Q: What does SevenNet-0 (machine-learned potential) give for HgPb2SnS4 (space group P2/m, no. 10) (remark: doubtful: the cell and its end members may not have kept one structure)?
A: The enthalpy of mixing ΔH_mix from the Cmmm end members Pb3SnS4 and Hg3SnS4 is 20.17 meV atom⁻¹.